{"compound": "Tl3Lu2AlCl18", "space_group": "P2_12_12, orthorhombic", "method": "DFT (r2SCAN)", "D_calc [g cm⁻³]": 3.66, "energy above the convex hull of competing phases [meV atom⁻¹]": 21, "cohesive energy (E_coh) [eV per atom]": 3.31}
{"compound": "TiSi2O6", "space_group": "Pbcn", "method": "DFT (r2SCAN)", "D_calc [g cm⁻³]": 3.22, "energy above the convex hull of competing phases [meV atom⁻¹]": 36, "cohesive energy (E_coh) [eV per atom]": 6.54}